* Cs<sub>3</sub>F<sub>11</sub>K<sub>2</sub>V<sub>3</sub> in C2/m, monoclinic: r2SCAN+U net moment 0.00 μB per atom
* Li<sub>2</sub>O<sub>9</sub>Te<sub>2</sub>V in P-1, triclinic: r2SCAN+U net moment 0.00 μB per atom
* P<sub>2</sub>Ra<sub>2</sub>Zn in Ibam, orthorhombic: r2SCAN+rVV10 net moment 0.00 μB per atom
* B<sub>7</sub>Si<sub>5</sub>U<sub>3</sub> in Pm, monoclinic: r2SCAN (remark: the magnetic order is undecided) net moment 0.00 μB per atom